Compound & Symmetry & Functional & Theoretical band gap [eV] & measured \\
\hline
α-lithium gallium oxide & - & QSGW & 8.21 & LiGaO2 (orthorhombic, Pna21): band gap = 5.6 eV \\
Be6BN4 & P3m1 & DFT-HSE06 & 0.00 & - \\
Mg3SiTe & R-3m & r2SCAN+rVV10 & 0.92 & - \\
BeGeP2 & I-42d & G0W0 with spin-orbit coupling & 1.78 & - \\